Computed values

fluorinated m-HfO2 (001) slab, 7.6 bridging F/nm², then 5.7/nm² O each exchanged for 2 F, recoil ejection of F from the surface, kick along the outward normal to the F atom, which has 3 F-Hf bonds to the surface and lies 2.37 Å below the highest atom, 1.06 nm² cell at 0 K, one trajectory after a recoil of 16.62 eV by r2SCAN molecular dynamics → greatest force pulling the F back 9.78 eV/Å, rise of the F at the greatest force 1.43 Å, angle of its flight from the normal (as the F comes clear) 45 degrees, kinetic energy of its lateral motion (as the F comes clear) 1.52 eV, kinetic energy of the slab (as the F comes clear) 3.77 eV, largest displacement in the slab (as the F comes clear) 2.07 Å